Calculations on AgZn4Ga4 (I4/mmm) with DFT-r2SCAN yield an ε_2 at 0.5 eV excluding the intraband (Drude) term of 142, an ε_2 at 0.75 eV excluding the intraband (Drude) term of 84, an ε_2 at 1 eV excluding the intraband (Drude) term of 49, an ε_2 at 1.25 eV excluding the intraband (Drude) term of 43, an ε_2 at 1.5 eV excluding the intraband (Drude) term of 31 and an ε_2 at 2 eV excluding the intraband (Drude) term of 22. With r²SCAN+U, we obtain for Bi4MnFe3O12 (No. 1) a formation energy of -1.56 eV per atom. Calculations on Mg3Pt2Sn (Pmc21) with DFT-r2SCAN yield a formation energy of -0.66 eV per atom. With DFT-r2SCAN, we obtain for Zr4FeCoP2 (Pm) a stiffness matrix element C46 of 8.8 GPa. Experiment gives NbC0.5 (alloy, rhombic) a Debye temperature of 662 K (calorimetric). Calculations on alpha-Nb2C (No. 62) with DFT-r2SCAN (remark: metallic, and in good metals electrons carry most of the heat) yield an electronic thermal conductivity from the Wiedemann–Franz law at 300 K of 20 W/(m K), a Pugh's ductility index (B/G) of 1.88, a longitudinal wave velocity of 7.23 km/s, a S-wave velocity V_S of 4.04 km/s, a Debye-averaged speed of sound of 4.49 km/s, a T_Debye of 554 K and a minimum lattice thermal conductivity of 1.5 W/(m K). With DFT-r2SCAN, we obtain for VNi15Ge4 (No. 123) a N(E_F) of 0.26 per eV per atom. Calculations on ThRu2Ge2 (I4/mmm) with DFT-r2SCAN (remark: metallic, and in good metals electrons carry most of the heat) yield a Pugh's ductility index (B/G) of 2.08, a longitudinal wave velocity of 5.04 km/s, a S-wave velocity V_S of 2.72 km/s, a Debye-averaged speed of sound of 3.04 km/s, a T_Debye of 344 K and a minimum lattice thermal conductivity of 0.84 W/(m K). Calculations on Sc2Mg3Ag (Pmm2) with DFT-r2SCAN yield a PDOS(E_F) of scandium 3d orbitals per eV per atom of Sc of 1.54 and a PDOS(E_F) of silver 4d orbitals per eV per atom of Ag of 0.063.